Calculated properties

formula; space group; case; theory; remark; result; experiment
Al₂S₂Se; Imm2; -; PBEsol; -; calculated band-gap energy 1.07 eV; -
CdZnSi2As4; I-4; +1% biaxial strain in the (100) plane; TPSS; -; calculated minimum direct band gap 0.952 eV; -
SrRuTeO6; P312; -1.6% uniaxial strain along [0001]; HSE06; -; mean ε_trans 0.245 %; -
Li2HgTe2; I4/mmm; -; PBEsol; -; extinction coefficient κ (λ = 193 nm) 2.028; -
Ni4CuAgAl6; C2/m; -; PBEsol; -; min. optical phonon freq. at Γ (imag. as negative) 64.51 cm⁻¹; -
KClF₂; R-3m; -; SevenNet-l3i5 (machine-learned potential); -; min. optical phonon freq. at Γ (imag. as negative) 80.57 cm⁻¹; -
AlInWO₆; P312; biaxial ε_∥ = -2%, (10-10) plane; r2SCAN; -; "min. optical phonon freq. at Γ (imag. as negative) 106.5 cm⁻¹; average high-frequency dielectric constant 5.207; polarization-averaged long-wavelength refractive index 2.282"; -
PdCu₂; C2/m; ε_[100] = -1.2%, uniaxial; r2SCAN; -; mean atomic volume 12.7 Å³ per atom; -
Nb₆CN₅; P-3m1; -; PET-OMat-S (machine-learned potential); -; min. optical phonon freq. at Γ (imag. as negative) 86.14 cm⁻¹; -
cubic perovskite BaNbO₃; -; pressure: 10 GPa; r2SCAN; -; "a 4.033 Å; calculated density 7.041 g/cm^3; average nearest-neighbor distance 2.184 Å; shortest O–neighbor distance in the first coordination shell 2.017 Å; longest O–neighbour distance in the first coordination sphere 2.017 Å; volumetric change -4.748 %"; BaNbO3 (perovskite, Pm-3m) at ambient pressure: a = 4.085 Å (first of two samples, powder diffraction)
ErMnCo₄; F-43m; -; SevenNet-0 (machine-learned potential); -; min. optical phonon freq. at Γ (imag. as negative) 93.97 cm⁻¹; -
KCdCl2Br; P4/mmm; -; HSE06; -; mean atomic volume 30.0 Å³ per atom; -
ZnAlNO; Pmc2₁; -; AM05; -; "average high-frequency dielectric constant 4.489; polarization-averaged long-wavelength refractive index 2.119"; -
ordered Cd₀.₅Hg₀.₅Se₀.₅Te₀.₅; R3m; biaxial ε_∥ = +1%, (0001) plane; HSE12; -; mean atomic volume 32.4 Å³ per atom; -
ordered Si₀.₅Ge₀.₃Sn₀.₂; R3m; -; rVV10; -; calculated band-gap energy 0.00 eV; -
ordered Ge₀.₁₂₅Si₀.₈₇₅; P-43m; ε_[111] = +2.4%, uniaxial; Tersoff (force field); -; mean atomic volume 20.6 Å³ per atom; -
Mg₂Hf₄CN; P-3m1; fixed Mg₂Ti₄CN cell; HSE12s; -; density of states N(E) averaged over approximately E_F ± 0.2 eV 0.460 states/eV per atom; -
NbPdAl; P6₃/mmc; -; HSE06; -; mean atomic volume 15.7 Å³ per atom; -
LaTlOSe₂; Aem2; -; PBEsol; -; mean atomic volume 23.0 Å³ per atom; -
Si₃GeSn₂; I-4m2; biaxial ε_∥ = +2%, (001) plane; PBEsol; -; mean atomic volume 25.5 Å³ per atom; -
Si₃Ni₂; I4/mmm; -; PBEsol; -; incompressibility 158 GPa; -
Ta₂Nb; P4/nmm; -; GAM; -; min. optical phonon freq. at Γ (imag. as negative) 77.72 cm⁻¹; -
HfHgSe₂; R-3m; -; SCAN; -; mean atomic volume 30.6 Å³ per atom; -
SrCaBiSbO₆; R3; -; vdW-DF3-opt2; doubtful: the cell and its end members may not have kept one structure; mixing energy relative to Ca₂BiSbO₆ and Sr₂BiSbO₆ in the R3 structure 12.60 meV atom⁻¹; -
CdSnN₂; I-42d; -; HSE06; -; calculated band-gap energy 0.65 eV; -
ordered In₀.₂Ga₀.₈As; I-4; -; PET-OMAD-S (machine-learned potential); -; "elastic stiffness coefficient c44 43.77 GPa; polycrystalline Poisson's ratio ν (Hill average) 0.270; Vickers hardness H_V from an empirical formula 5.001 GPa; aggregate compressional wave velocity V_P 4.418 km s⁻¹; isotropic aggregate V_S 2.482 km s⁻¹; θ_D from elastic constants 286.1 K"; -
Ta₃CN₂; Amm2; -; r2SCAN; -; density of states N(E) averaged over approximately E_F ± 0.2 eV 0.208 states/eV per atom; -
Mo₆CuAl; Pm-3; -; PBEsol+DMFT; -; "max. long-lived d moment (PM state) 0.088 Bohr magnetons; largest unscreened (instantaneous) d-shell local moment 1.765 Bohr magnetons; quasiparticle mass renormalization 1.110"; -
AlHf₄N₄; I4/m; pressure: 8 GPa; HSEsol+SOC; -; density of states N(E) averaged over approximately E_F ± 0.2 eV 0.338 states/eV per atom; -
Ti2V3Pd; R-3m; -; PBEsol; -; "elastic stiffness coefficient c33 318.9 GPa; elastic stiffness coefficient c44 77.99 GPa; polycrystalline Poisson's ratio ν (Hill average) 0.313; aggregate compressional wave velocity V_P 6.419 km s⁻¹; isotropic aggregate V_S 3.347 km s⁻¹; θ_D from elastic constants 456.4 K"; -
Sc2YAlO6; R-3; -; PBEsol; -; incompressibility 157 GPa; -
Y₂LuInO; P4/mmm; -; PBEsol; without LO-TO splitting; highest phonon wavenumber at q = 0 (without LO–TO splitting) 408 cm⁻¹; -